Calculated properties

Q: What does LAK with a full core hole on r²SCAN geometries give for an O atom (of a hydroxyl; neighbours In at 2.23 Å (which has 5 O), In at 2.28 Å (6 O), In at 2.52 Å (6 O); H at 0.974 Å; 0.97 Å from the defect) at interstitial H (charge +1; as a hydroxyl; nearest metals In at 2.4 Å, In at 2.6 Å, Ga at 2.9 Å, In at 3.0 Å and Ga at 3.1 Å) in InGaZnO4 in the amorphous phase (remark: such values missed their lab check; a learned potential made the glass)?
A: The chemical shift of the O K absorption edge onset vs. the same atom with the defect absent is 1.94 eV and the O K-edge absorption centroid shift relative to the same atom without the defect is 0.69 eV.